DFT results

Calculations on ordered Ti2HfIr2CoAl0.5Ga1.5 (space group Fmm2) with OFR2 (remark: doubtful: it includes the strain energy of another functional's geometry) yield an energy of mixing from Ti2HfIr2CoAl2 and Ti2HfIr2CoGa2 in the P-4m2 structure of 1.772 meV/atom.